DFT results

B3AlN2As2 [No. 8]; BLYP; calculated band gap: 0.0 eV
NbNiPt [C2/c], +3% biaxial strain in the (001) plane; HSEsol; electronic DOS in a window of about ±0.2 eV centered on the Fermi energy: 0.505 states/eV per atom; E_strain: 35.78 meV/atom; average in-plane stress (tensile positive): 12.72 GPa